First-principles data

fluorite-type PtAl2 [Fm-3m] was studied in DFT-r2SCAN, where its K$_0$ equals 143 GPa.

Within PET-OMAD-S (machine-learned potential), GaB$_4$P$_5$ [Cm, No. 8] is found to have a K$_0$ of 141 GPa.

Within DFT-r2SCAN, Ga4P3As [I-42m] is found to have a K$_0$ of 84 GPa.

TaVN [P4/nmm, No. 129] was studied in DFT-PBEsol, where its K$_0$ equals 302 GPa.